Computed values

At the PBEsol on r²SCAN+rVV10 geometries level, a free-standing HfO2 slab (parent phase: polar orthorhombic Pca21, orientation: (001), cation layers: 4) (polar axis ∥ c, double-sided H2O adsorption at 2 per 26 Å² per face) (remark: not checked against measurements; includes the effect of the field from its faces' net charge; it may have no barrier to the lower form; only metastable) shows a surface excess energy per unit area relative to the parent crystal and gaseous H2O at 0 K, averaged over both sides of -0.022 J/m^2 and a total energy referenced to the bulk monoclinic (P21/c) crystal and isolated H2O molecules at T = 0 K of 50.9 meV per cation.

At the one-shot HSE06 on r²SCAN+rVV10 orbitals and geometries level, a free-standing Hf0.5Zr0.5O2 slab (parent phase: polar orthorhombic Pca21, orientation: (111), cation layers: 5) (polar axis c, Hf and Zr in alternate planes, in-plane lattice relaxed, with areas as cut, bare) (remark: not checked against measurements; includes the effect of the field from its faces' net charge) shows a slab energy in excess of the bulk crystal divided by the total area of both surfaces of 1.257 J/m^2 and an energy with respect to the bulk monoclinic (P21/c) phase of 422.1 meV per cation.